Calculated properties

compound  case  theory  remark  VBM depth below vacuum [eV]
Bi5SbSeTe8  2D sheet, isotropic in-plane strain of -2%  PBEsol  -  5.08
As2Te3 (arsenic telluride)  2D sheet  PBE  -  4.79
Mo2S3Te  2D sheet, isotropic in-plane strain of +1.5%  r2SCAN  -  5.54
Bi3S2Sb3SeTe6  2D sheet  PBEsol  doubtful  4.98
GeP (germanium phosphide)  2D sheet, isotropic in-plane strain of -1.2%  PBEsol  -  5.56
SeTeV  2D sheet, uniaxial strain of +2% parallel to the shortest primitive vector  r²SCAN+rVV10  -  5.61
PbS  sheet  LDA  -  4.55
GeSe (germanium selenide)  2D sheet  WC  -  4.60
SSb4Se5  2D sheet, +1.6% in-plane uniaxial strain perpendicular to the shortest lattice vector  r2SCAN  -  5.85
Sb2SnTe4  2D sheet, isotropic in-plane strain of +1.6%  PBE+SOC  -  4.99
Ge2PtS3Se3  sheet  HSE06@PBE  doubtful  5.97
WSe2 (tungsten diselenide)  2D sheet  PBE0@PBE  -  5.67
PbSe (lead selenide)  2D sheet, uniaxial strain of +1% in the sheet plane, transverse to the shortest primitive vector, no Poisson relaxation  rVV10  -  4.67
InI (indium(I) iodide)  2D sheet, isotropic in-plane strain of -0.8%  PBEsol  -  4.66
CdO4Sn3  2D sheet, +1% in-plane uniaxial strain perpendicular to the shortest lattice vector  PBEsol  doubtful  4.51
Ge2SSe3  2D sheet  rSCAN  doubtful  6.13
SnPtS4  sheet  HSEsol  -  6.76
BiInSe3  2D sheet  r2SCAN  -  6.15
Sb2Te3 (antimony telluride)  2D sheet  PBE+D3(BJ)  -  5.00
CdS2Sn  2D sheet  HSE06@PBE  doubtful  6.29
PbSnO2  sheet  LDA  -  4.85
HfSSe  2D sheet, uniaxially strained by +3.2% along a shortest lattice vector, transverse dimensions unchanged  r2SCAN  doubtful  6.00
CdZnF4  sheet, +3.6% uniaxial strain along a shortest lattice vector  LAK  -  9.11
Mo3SSe7W  2D sheet, isotropic in-plane strain of -2%  LAK  doubtful  5.54